Calculated properties

Q: What does PBEsol on HSE06 geometries give for Cl on O's site next to interstitial O in monoclinic ZrO2 in P21/c (charge -2, spin 1/2, on the O site with 3 Zr at a mean 2.09 Å, about C1 symmetry, nucleus: Zr with 7 O at 2.06 to 2.28 Å, 3.15 Å from the atom with the most spin)?
A: The net spin on the atom (in its Voronoi cell) is 0.146 electrons.